1. bare copper(111), reaction RuO4 → RuO3* + O* at a full inhibitor layer of butyl(dimethylamino)dimethylsilane (bound by SiMe2(nBu)(NMe2) → SiC8H20N* + ½ H2; 1.3 per nm²), less one molecule per cell,, 1.48 nm² periodic slab model: r²SCAN+rVV10 (remark: not checked against measurements) ETS relative to the separated reactants -3.11 eV, reaction barrier from the adsorbed state 0.76 eV, ΔE‡ shift of the TS level by the inhibitor (inhibited − uninhibited, best site on each) -0.30 eV, energy change of reaction from isolated reactants to adsorbed products -3.57 eV
2. aminated (001) facet of monoclinic HfO2 with bridge sites occupied by NH2 at 3.8 groups/nm² and OH at 3.8 groups/nm², reaction O-H* + HfCl4 → O-HfCl3* + HCl, 1.06 nm² periodic slab model: rev-vdW-DF2//r²SCAN+rVV10 (remark: r2SCAN+rVV10 missed its lab check on barriers; the slab has a lower form) reaction barrier from the adsorbed state 1.11 eV, ETS relative to the separated reactants -0.84 eV
3. bare tungsten(110), reaction Ru(EtCp)2 → Ru(EtCp)* + EtCp* (Ru(EtCp)2 = bis(ethylcyclopentadienyl)ruthenium) at a full inhibitor layer of butanethiol (bound by BuSH → C4H9S* + ½ H2; 6.1 per nm²), 1.48 nm² periodic slab model: rev-vdW-DF2//r²SCAN+rVV10 (remark: not checked against measurements; from a constrained structure, not a true saddle; the inhibitors move aside, over an unknown barrier) ETS relative to the separated reactants 10.41 eV, reaction barrier from the adsorbed state 10.81 eV, ΔE‡ shift of the TS level by the inhibitor (inhibited − uninhibited, best site on each) 13.29 eV
4. TiN(111), with a full layer of O in the places of the next N, and H on one O in three, carrying the product of O-H* + Mo(MeCp)(CO)2(NO) → O-Mo(CO)2(NO)* + MeCpH, H2 adsorbed, 0.93 nm² periodic slab model: transition-state theory on optB88-vdW//r²SCAN+rVV10 (remark: not checked against measurements) Arrhenius activation energy Ea,des for desorption of the intact molecule, T = 250 °C 0.04 eV, log10(k_des/s⁻¹) for molecular desorption at 150 °C 12.4, log10(k_des/s⁻¹) for molecular desorption at 250 °C 12.5, log10(k_des/s⁻¹) for molecular desorption at 350 °C 12.6, log10(k_des/s⁻¹) for molecular desorption at 450 °C 12.6
5. amorphous Ta2O5 with 4.7 OH per nm², carrying the product of O-H* + Mo(PhEt)2 → O-Mo(PhEt)(PhEt·H)*, reaction Mo(PhEt)(PhEt·H)* + H2 → MoH(PhEt)(PhEt·H)* + H* (with that H on an atom that held the fragment), 1.27 nm² cell: HSE06-D3(BJ)//r²SCAN+rVV10 (remark: not checked against measurements; a higher saddle may lie on the way; a lower path may exist; includes a rearrangement of the surface; its electronic state is in doubt; one patch of a glass that a learned potential made; the adsorbed and transition states count from slightly different forms of the surface; the precursor's own reaction is doubtful; the reference surface isn't in its lowest form; the slab has a lower form; the surface rearranged as it relaxed) reaction barrier from the adsorbed state 1.29 eV
6. bare molybdenum(110), reaction MoCp2H2 → MoH(C5H5)2* + H* (MoCp2H2 = bis(cyclopentadienyl)dihydridomolybdenum) at a full inhibitor layer of acetic acid (bound by AcOH → C2H3O* + O* + ½ H2; 3.9 per nm²), 1.54 nm² periodic slab model: optB88-vdW//r²SCAN+rVV10 (remark: not checked against measurements; a higher saddle may lie on the way; a spectator ligand has slipped on or left its metal) reaction barrier from the adsorbed state 0.85 eV
7. hydroxyl-covered wurtzite ZnO(0001) (bridging OH coverage 5.6 nm⁻²), reaction Ru(tmm)(CO)3 → Ru(tmm)(CO)2* + CO (Ru(tmm)(CO)3 = tricarbonyl(trimethylenemethane)ruthenium) at a full inhibitor layer of (dimethylamino)trimethylsilane (bound by SiMe3(NMe2) + H* → SiC3H9* + C2H7N; 2.8 per nm²), supercell area 1.44 nm², p_gas = 10 Pa: transition-state theory on rev-vdW-DF2//r²SCAN+rVV10 (remark: not checked against measurements; a structure isn't fully relaxed; from a constrained structure, not a true saddle; the final products' energy is unknown; the polar slab has an unscreened field; with estimated vibrations) base-10 logarithm of the per-site net rate in s⁻¹ at 150 °C, assuming no competing reactions -41.6, base-10 logarithm of the per-site net rate in s⁻¹ at 250 °C, assuming no competing reactions -33.9, base-10 logarithm of the per-site net rate in s⁻¹ at 350 °C, assuming no competing reactions -28.6
8. clean distorted cubic-phase TaN(100), reaction MoCl5 → MoCl4* + Cl* at a full inhibitor layer of butylphosphonic acid (bound by BuPO3H2 → PC4H10O3* + ½ H2; 5.2 per nm²), less one molecule per cell,, supercell area 1.54 nm², p_gas = 10 Pa: transition-state theory on optB88-vdW//r²SCAN+rVV10 (remark: not checked against measurements; each molecule is taken to wait as the bound ion; from a constrained structure, not a true saddle; the adsorbed precursor is ionized, so this holds only at about one per cell; the ideal slab's distortion is peculiar to this cell; the reference layer relaxed to a lower form; the top may be a constrained point on the way into the layer; with estimated vibrations) activation energy for reaction out of the adsorbed state from the Arrhenius equation at 400 °C 1.28 eV, base-10 logarithm of the unimolecular rate constant from the adsorbed state in s⁻¹ at 400 °C 0.9
9. (0001)-oriented 4H-SiC whose topmost Si atoms each carry one chemisorbed H, (cyclopentadienyl)tris(dimethylamido)hafnium adsorbed, supercell area 0.98 nm², p_gas = 10 Pa: transition-state theory on r²SCAN+rVV10 (remark: not checked against measurements; on the hexagonally stacked one of this polytype's two terraces) log10 of the fractional coverage of physisorbed or chemisorbed intact molecules in equilibrium with the gas at 250 °C, not counting reactions -9.8
10. hydroxylated monoclinic ZrO2(-111), with 4.5 bridging OH per nm², H2 adsorbed on a full inhibitor layer of ethanol (bound by EtOH + OH* → C2H5O* + H2O; 4.5 per nm²), 1.33 nm² cell: transition-state theory on optB88-vdW//r²SCAN+rVV10 (remark: r2SCAN+rVV10 missed its lab check on layers' densities and losses) log10(k_des/s⁻¹) for molecular desorption at 450 °C 13.2
11. methylated amorphous SiO2 (a model of SiOCH), with 2.8 Si-CH3 and 1.4 OH per nm², carrying the product of O-H* + Ru(dmpd)2 → O-Ru(dmpd)* + Hdmpd, reaction Ru(dmpd)* + H2 → RuH* + Hdmpd, supercell area 1.45 nm², p_gas = 10 Pa: transition-state theory on optB88-vdW//r²SCAN+rVV10 (remark: not checked against measurements; a spin crossing wasn't calculated; one patch of a glass that a learned potential made; the precursor's own reaction is doubtful; the product can fall back, so it assumes a further step that takes 1 s; the slab may have a lower form) base-10 logarithm of the per-site net rate in s⁻¹ at 150 °C, assuming no competing reactions -8.3, base-10 logarithm of the per-site net rate in s⁻¹ at 250 °C, assuming no competing reactions -8.8, base-10 logarithm of the per-site net rate in s⁻¹ at 350 °C, assuming no competing reactions -9.2, base-10 logarithm of the per-site net rate in s⁻¹ at 450 °C, assuming no competing reactions -9.5
12. amorphous MoO3 with 4.1 OH/nm² (model of the native oxide on Mo), reaction O-[C4H12NSi]* + MoCl5 → O-MoCl4* + [C4H12NSi]Cl at a full inhibitor layer of bis(dimethylamino)dimethylsilane (bound by SiMe2(NMe2)2 + H* → SiC4H12N* + C2H7N; 2.0 per nm²), 1.46 nm² periodic slab model: rev-vdW-DF2//r²SCAN+rVV10 (remark: not checked against measurements; one patch of a glass that a learned potential made) ETS relative to the separated reactants 0.11 eV, energy change of reaction from isolated reactants to adsorbed products -0.28 eV, reaction energy from the separated reactants to the separated products -0.18 eV
13. amorphous Al2O3 at an OH density of 7.2 nm⁻², with the O-Ru(C5H5)* product of RuCp2 + O-H* → O-Ru(C5H5)* + CpH, H2 adsorbed, 1.11 nm² periodic slab model: ωB97M-V//r²SCAN+rVV10 (remark: not checked against measurements; a bond of the adsorbed molecule is much longer than in the gas; one patch of a glass that a learned potential made; the slab has a lower form) adsorption energy for molecular (undissociated) adsorption, negative if favourable -0.19 eV
14. bare ruthenium(0001), reaction Ru(acac)2(CO)2 → Ru(acac)(CO)2* + acac* (Ru(acac)2(CO)2 = bis(acetylacetonato)dicarbonylruthenium) at a full inhibitor layer of butanethiol (bound by BuSH → C4H9S* + ½ H2; 5.7 per nm²), less one molecule per cell,, supercell area 1.57 nm², p_gas = 10 Pa: transition-state theory on optB88-vdW//r²SCAN+rVV10 (remark: not checked against measurements; from a constrained structure, not a true saddle; the final products' energy is unknown; with estimated vibrations) base-10 logarithm of the per-site net rate in s⁻¹ at 150 °C, assuming no competing reactions -43.5, base-10 logarithm of the per-site net rate in s⁻¹ at 250 °C, assuming no competing reactions -35.9, base-10 logarithm of the per-site net rate in s⁻¹ at 350 °C, assuming no competing reactions -30.6
15. amorphous WO3 with 4.1 OH per nm² (a model of tungsten's native oxide), reaction O-H* + Mo(NMe2)4 → O-Mo(NMe2)3* + HNMe2 (Mo(NMe2)4 = tetrakis(dimethylamido)molybdenum), 1.46 nm² cell: optB88-vdW//r²SCAN+rVV10 (remark: not checked against measurements; one patch of a glass that a learned potential made) energy change of reaction from isolated reactants to adsorbed products -2.65 eV, reaction energy from the separated reactants to the separated products -1.63 eV, annealed-surface reaction energy, separated reactants to separated products -1.70 eV, desorption energy of the gaseous by-product 1.03 eV
16. native cobalt oxide, modelled as wurtzite CoO(0001) with 5.7 bridging OH/nm², reaction O-H* + HfCl4 → O-HfCl3* + HCl at a full inhibitor layer of butylphosphonic acid (bound by BuPO3H2 → PC4H10O3* + H*; 2.8 per nm²), less one molecule per cell,, supercell area 1.40 nm², p_gas = 10 Pa: transition-state theory on HSE06-D3(BJ)//r²SCAN+rVV10 (remark: not checked against measurements; from a constrained structure, not a true saddle; with estimated vibrations) activation energy for reaction out of the adsorbed state from the Arrhenius equation at 250 °C 1.84 eV, base-10 logarithm of the unimolecular rate constant from the adsorbed state in s⁻¹ at 250 °C -4.6, log10 of the reaction probability per surface collision at 250 °C 0.0
17. bare cobalt(0001), reaction Ru(EtCp)2 → Ru(EtCp)* + EtCp* (Ru(EtCp)2 = bis(ethylcyclopentadienyl)ruthenium) at a full inhibitor layer of butylphosphonic acid (bound by BuPO3H2 → PC4H10O3* + ½ H2; 5.4 per nm²), supercell area 1.47 nm², p_gas = 10 Pa: transition-state theory on r²SCAN+rVV10 (remark: not checked against measurements; a surface atom is drawn up, over an unknown barrier; from a constrained structure, not a true saddle; the final products' energy is unknown; the top may be a constrained point on the way into the layer; with estimated vibrations) base-10 logarithm of the per-site net rate in s⁻¹ at 150 °C, assuming no competing reactions -52.0, base-10 logarithm of the per-site net rate in s⁻¹ at 250 °C, assuming no competing reactions -42.3, base-10 logarithm of the per-site net rate in s⁻¹ at 350 °C, assuming no competing reactions -35.7
18. H-terminated Si0.5Ge0.5(100)-(2×1) (one H per dimer atom), tetrakis(ethylmethylamido)hafnium adsorbed, 1.22 nm² periodic slab model: transition-state theory on optB88-vdW//r²SCAN+rVV10 (remark: not checked against measurements; crowded by its periodic images; one random arrangement of the alloy) Arrhenius activation energy Ea,des for desorption of the intact molecule, T = 250 °C 1.01 eV, log10(k_des/s⁻¹) for molecular desorption at 150 °C 7.4, log10(k_des/s⁻¹) for molecular desorption at 250 °C 9.7, log10(k_des/s⁻¹) for molecular desorption at 350 °C 11.3, log10(k_des/s⁻¹) for molecular desorption at 450 °C 12.4
19. amorphous Si3N4 with 4.3×10¹⁴ cm⁻² NH2 and 4.3×10¹⁴ cm⁻² NH, reaction N-H* + Ru(tmm)(CO)3 → N-Ru(CO)3(tmm·H)* (Ru(tmm)(CO)3 = tricarbonyl(trimethylenemethane)ruthenium) at a full inhibitor layer of octylphosphonic acid (bound by OctPO3H2 + NH2* → PC8H18O3* + NH3; 4.3 per nm²), less one molecule per cell,, supercell area 1.16 nm², p_gas = 10 Pa: transition-state theory on r²SCAN+rVV10 (remark: not checked against measurements; a lower path may exist; energies may be too low, as the slab itself rearranged; from a constrained structure, not a true saddle; its edge-sharing tetrahedra may be unusually reactive; one patch of a glass that a learned potential made; the reference layer relaxed to a lower form; the slab has a lower form; with estimated vibrations) log10 A (s⁻¹), reaction from the adsorbed state, 250 °C 13.2, base-10 logarithm of the unimolecular rate constant from the adsorbed state in s⁻¹ at 250 °C -42.2
20. disordered RuO2/Ru(0001) with 3.8 OH nm⁻², a stand-in for ruthenium's native oxide, reaction Ru(tmm)(CO)3 → Ru(tmm)(CO)2* + CO (Ru(tmm)(CO)3 = tricarbonyl(trimethylenemethane)ruthenium) at a full inhibitor layer of pyridine (bound by pyridine → pyridine*; 1.9 per nm²), less one molecule per cell,, supercell area 1.57 nm², p_gas = 10 Pa: transition-state theory on r²SCAN+rVV10 (remark: not checked against measurements; from a constrained structure, not a true saddle; one patch of a glass that a learned potential made; the products lie above the transition state; with estimated vibrations) log10 A (s⁻¹), reaction from the adsorbed state, 250 °C 13.4, log10 of the reaction probability per surface collision at 250 °C -4.6
21. bare platinum(111), MoCl5 adsorbed on a full inhibitor layer of butylphosphonic acid (bound by BuPO3H2 → PC4H10O3* + ½ H2; 4.8 per nm²), less one molecule per cell,, supercell area 1.67 nm², p_gas = 10 Pa: transition-state theory on r²SCAN+rVV10 (remark: not checked against measurements; the reference layer relaxed to a lower form; with estimated vibrations) log10 of the fractional coverage of physisorbed or chemisorbed intact molecules in equilibrium with the gas at 400 °C, not counting reactions 0.0
22. 2×1-reconstructed Ge(100) with both atoms of each dimer terminated by one H apiece, reaction Ge-H* + MoOCl4 → Ge-MoOCl3* + HCl, 1.28 nm² periodic slab model: r²SCAN+rVV10 (remark: this method missed its lab check on barriers; the path was followed in a higher electronic state) ETS relative to the separated reactants 0.02 eV